[HSE06 on r2SCAN geometries] In2O3 in the amorphous phase, In atom (bonded to 6 O at 2.11 to 2.32 Å), defect-free, quenched sample 2 (remark: such values missed their lab check, which had only other elements; a learned potential made the glass): quadrupole coupling C_Q of ¹¹⁵In = 257 MHz
[LAK on r2SCAN geometries] amorphous In-Ga-Zn oxide (In:Ga:Zn = 5:1:6), In atom (bonded to 5 O at 2.13 to 2.54 Å), defect-free, quenched sample 2 (remark: such values missed their lab check, which had only other elements; a learned potential made the glass): quadrupole coupling C_Q of ¹¹⁵In = -184 MHz
[HSE06 on r2SCAN geometries] amorphous 4:1:1 indium-gallium-zinc oxide, In atom (bonded to 5 O at 2.05 to 2.19 Å) (the higher in coupling of 2 such), defect-free, quenched sample 4 (remark: such values missed their lab check, which had only other elements; a learned potential made the glass): quadrupole coupling C_Q of ¹¹⁵In = 114 MHz
[LAK on r2SCAN geometries] amorphous 3:1:2 indium-gallium-zinc oxide, In atom (bonded to 5 O at 2.07 to 2.23 Å) (the lower in coupling of 2 such), defect-free, quenched sample 2 (remark: such values missed their lab check, which had only other elements; a learned potential made the glass): quadrupole coupling C_Q of ¹¹⁵In = -244 MHz